compound  symmetry  system  method  lowest principal plasma energy [eV]  principal plasma energy ratio ħω_p,mid/ħω_p,max  width of the transparency window above the lowest plasmon [eV]  633 nm reflectivity [%]  plasmonic quality factor −ε1/ε2 at 633 nm  perceptual lightness L*
Ca₃NdSe₂TbTe₃  No. 160  wavelength: 633, thickness: 10  DFT (r2SCAN)  1.09  1  0.00  14  0.00  39